| formula | case | method | remark | defect level (+2/0) measured from the valence band edge of monoclinic HfO2 [eV] |
|---|---|---|---|---|
| O vacancy with added H and F near the interface of monoclinic HfO2(001) on amorphous SiO2 | 0.2 Å into the monoclinic HfO2 from interface 1 | TASK | one site in one model; includes a wider rearrangement of the stack; the same calculation in HSE06 missed its lab check | 3.00 |